DFT results

Formula & Symmetry & System & Method & Result \\
\hline
As1 Ga3 P2 & I$\bar{4}$m2 & -3% biaxial strain in the (001) plane, other dimensions held & PBEsol & lowest optical phonon at the zone centre (negative if imaginary) 72.35 cm⁻¹ \\
Ti2 W3 & R$\bar{3}$m & +3% biaxial strain in the (0001) plane, other dimensions held & r2SCAN+rVV10 & density of states within about 0.2 eV of the Fermi level 1.154 states/eV per atom \\
Pb7 Sn3 & C2/m & +1% biaxial strain in the (001) plane & PBEsol & lowest optical phonon at the zone centre (negative if imaginary) 23.21 cm⁻¹ \\
Si2 Ti1 V1 & Immm & - & PBEsol & volume 13.4 Å³ per atom \\